Calculated properties

Crystal & Symmetry & Functional & Result \\
\hline
NaHg$_{2}$I$_{5}$ & P1, no. 1 & r2SCAN+rVV10 & electric field gradient V$_{zz}$ at Na -0.32 ×10²¹ V/m²; EFG asymmetry (Na) 0.59; magnitude of e²qQ/h at the Na site 0.798 MHz; highest-frequency Na NQR line 0.422 MHz \\
Hf$_{6}$ZrIn & Amm2, no. 38 & r2SCAN & electric field gradient V$_{zz}$ at Zr 1.43 ×10²¹ V/m²; EFG asymmetry (Zr) 0.09; magnitude of e²qQ/h at the Zr site 6.09 MHz; highest-frequency Zr NQR line 1.83 MHz; electric field gradient V$_{zz}$ at In -2.25 ×10²¹ V/m²; EFG asymmetry (In) 0.47 \\
CsMnAs & P4/nmm, no. 129 & r2SCAN+rVV10 & electric field gradient V$_{zz}$ at Cs 0.113 ×10²¹ V/m²; EFG asymmetry (Cs) 0.00; magnitude of e²qQ/h at the Cs site 0.0093 MHz; highest-frequency Cs NQR line 0.002 MHz; electric field gradient V$_{zz}$ at Mn 2.54 ×10²¹ V/m²; EFG asymmetry (Mn) 0.00 \\
Ac3ONSe2 & C2/m & r2SCAN+rVV10 & electric field gradient V$_{zz}$ at O -1.28 ×10²¹ V/m²; EFG asymmetry (O) 0.38; magnitude of e²qQ/h at the O site 0.793 MHz; highest-frequency O NQR line 0.232 MHz; electric field gradient V$_{zz}$ at N -1.01 ×10²¹ V/m²; EFG asymmetry (N) 0.14 \\
Sc2PdCuAl4 & Amm2 & r2SCAN & electric field gradient V$_{zz}$ at Pd 5.27 ×10²¹ V/m²; EFG asymmetry (Pd) 0.12; magnitude of e²qQ/h at the Pd site 84.1 MHz; highest-frequency Pd NQR line 25.1 MHz; electric field gradient V$_{zz}$ at Cu 2.79 ×10²¹ V/m²; EFG asymmetry (Cu) 0.31 \\
CuAlTeS & I2$_{1}$2$_{1}$2$_{1}$, no. 24 & r2SCAN & electric field gradient V$_{zz}$ at Cu -1.28 ×10²¹ V/m²; EFG asymmetry (Cu) 0.08; magnitude of e²qQ/h at the Cu site 6.83 MHz; highest-frequency Cu NQR line 3.42 MHz; electric field gradient V$_{zz}$ at Al -0.27 ×10²¹ V/m²; EFG asymmetry (Al) 0.68 \\
Tc$_{3}$Pt & P6$_{3}$/mmc, no. 194 & r2SCAN & electric field gradient V$_{zz}$ at Tc -3.59 ×10²¹ V/m²; EFG asymmetry (Tc) 0.54; magnitude of e²qQ/h at the Tc site 11.2 MHz; highest-frequency Tc NQR line 1.82 MHz \\
Li$_{9}$Fe$_{3}$O$_{2}$F$_{14}$ & P-1, no. 2 & r2SCAN+U & electric field gradient V$_{zz}$ at O -3.03 ×10²¹ V/m²; EFG asymmetry (O) 0.62; magnitude of e²qQ/h at the O site 1.88 MHz; highest-frequency O NQR line 0.529 MHz \\
C$_{28}$H$_{30}$N$_{4}$O$_{14}$S$_{2}$ & P-1, no. 2 & r2SCAN+rVV10 & electric field gradient V$_{zz}$ at S -1.07 ×10²¹ V/m²; EFG asymmetry (S) 0.25; magnitude of e²qQ/h at the S site 1.79 MHz; highest-frequency S NQR line 0.905 MHz \\
Cs$_{2}$Cu$_{3}$AcF$_{12}$ & R-3m, no. 166 & r2SCAN & electric field gradient V$_{zz}$ at Cs -1.69 ×10²¹ V/m²; EFG asymmetry (Cs) 0.00; magnitude of e²qQ/h at the Cs site 0.140 MHz; highest-frequency Cs NQR line 0.030 MHz; electric field gradient V$_{zz}$ at Cu 14.2 ×10²¹ V/m²; EFG asymmetry (Cu) 0.08 \\
Na2CaPbF8 & Pmmm & r2SCAN & electric field gradient V$_{zz}$ at Na 0.62 ×10²¹ V/m²; EFG asymmetry (Na) 0.10; magnitude of e²qQ/h at the Na site 1.55 MHz; highest-frequency Na NQR line 0.778 MHz; electric field gradient V$_{zz}$ at Ca -3.60 ×10²¹ V/m²; EFG asymmetry (Ca) 0.62 \\
Li$_{5}$ReO$_{5}$ & C2/m, no. 12 & r2SCAN & electric field gradient V$_{zz}$ at Re -16.5 ×10²¹ V/m²; EFG asymmetry (Re) 0.38; magnitude of e²qQ/h at the Re site 776 MHz; highest-frequency Re NQR line 227 MHz \\
Ca$_{2}$LaInO & P4/mmm, no. 123 & r2SCAN & electric field gradient V$_{zz}$ at O -1.34 ×10²¹ V/m²; EFG asymmetry (O) 0.00; magnitude of e²qQ/h at the O site 0.831 MHz; highest-frequency O NQR line 0.249 MHz \\
Ag$_{3}$Zn$_{3}$In & P6$_{3}$/m, no. 176 & r2SCAN & electric field gradient V$_{zz}$ at In -1.93 ×10²¹ V/m²; EFG asymmetry (In) 0.00; magnitude of e²qQ/h at the In site 36.1 MHz; highest-frequency In NQR line 6.02 MHz \\
Sr$_{3}$Ca$_{12}$Ag & P4/mmm, no. 123 & r2SCAN & electric field gradient V$_{zz}$ at Ag 2.82 ×10²¹ V/m²; EFG asymmetry (Ag) 0.00 \\
TiNi & Pnma & r2SCAN & electric field gradient V$_{zz}$ at Ti 3.49 ×10²¹ V/m²; EFG asymmetry (Ti) 0.85; magnitude of e²qQ/h at the Ti site 20.9 MHz; highest-frequency Ti NQR line 4.12 MHz; electric field gradient V$_{zz}$ at Ni 3.05 ×10²¹ V/m²; EFG asymmetry (Ni) 0.40 \\
CsAcGeS$_{4}$ & P2$_{1}$/m, no. 11 & r2SCAN+rVV10 & electric field gradient V$_{zz}$ at Cs 5.63 ×10²¹ V/m²; EFG asymmetry (Cs) 0.71; magnitude of e²qQ/h at the Cs site 0.467 MHz; highest-frequency Cs NQR line 0.095 MHz; electric field gradient V$_{zz}$ at Ac -18.2 ×10²¹ V/m²; EFG asymmetry (Ac) 0.83 \\
CsRbK4Bi2 & P-6m2 & r2SCAN+rVV10 & electric field gradient V$_{zz}$ at Cs 15.1 ×10²¹ V/m²; EFG asymmetry (Cs) 0.00; magnitude of e²qQ/h at the Cs site 1.26 MHz; highest-frequency Cs NQR line 0.269 MHz; electric field gradient V$_{zz}$ at Rb 7.74 ×10²¹ V/m²; EFG asymmetry (Rb) 0.00 \\
SrPd2Al & P63/mmc & r2SCAN & electric field gradient V$_{zz}$ at Sr -7.70 ×10²¹ V/m²; EFG asymmetry (Sr) 0.00; magnitude of e²qQ/h at the Sr site 56.8 MHz; highest-frequency Sr NQR line 9.46 MHz; electric field gradient V$_{zz}$ at Pd 5.62 ×10²¹ V/m²; EFG asymmetry (Pd) 0.00 \\
AlHf$_{4}$N$_{2}$S & P-6m2, no. 187 & r2SCAN & electric field gradient V$_{zz}$ at Al -4.56 ×10²¹ V/m²; EFG asymmetry (Al) 0.00; magnitude of e²qQ/h at the Al site 16.2 MHz; highest-frequency Al NQR line 4.85 MHz; electric field gradient V$_{zz}$ at N -0.04 ×10²¹ V/m²; EFG asymmetry (N) 0.00 \\
Ba$_{2}$Ni$_{2}$CuN$_{2}$ & Cmce, no. 64 & r2SCAN & electric field gradient V$_{zz}$ at Ba -14.1 ×10²¹ V/m²; EFG asymmetry (Ba) 0.81; magnitude of e²qQ/h at the Ba site 80.6 MHz; highest-frequency Ba NQR line 44.5 MHz; electric field gradient V$_{zz}$ at Ni -5.06 ×10²¹ V/m²; EFG asymmetry (Ni) 0.35 \\
MgAu$_{6}$Sn & P4/mmm, no. 123 & r2SCAN & electric field gradient V$_{zz}$ at Mg -0.10 ×10²¹ V/m²; EFG asymmetry (Mg) 0.00; magnitude of e²qQ/h at the Mg site 0.505 MHz; highest-frequency Mg NQR line 0.151 MHz; electric field gradient V$_{zz}$ at Sn 4.03 ×10²¹ V/m²; EFG asymmetry (Sn) 0.00 \\
BaMnRhAs$_{2}$ & I-4m2, no. 119 & r2SCAN & electric field gradient V$_{zz}$ at Ba -5.57 ×10²¹ V/m²; EFG asymmetry (Ba) 0.22; magnitude of e²qQ/h at the Ba site 31.8 MHz; highest-frequency Ba NQR line 16.0 MHz; electric field gradient V$_{zz}$ at Mn 1.82 ×10²¹ V/m²; EFG asymmetry (Mn) 0.25 \\
CaAgHgBr$_{5}$ & C2/c, no. 15 & r2SCAN+rVV10 & electric field gradient V$_{zz}$ at Ag 12.2 ×10²¹ V/m²; EFG asymmetry (Ag) 0.59; electric field gradient V$_{zz}$ at Ca -0.71 ×10²¹ V/m²; EFG asymmetry (Ca) 0.71; magnitude of e²qQ/h at the Ca site 0.699 MHz; highest-frequency Ca NQR line 0.142 MHz \\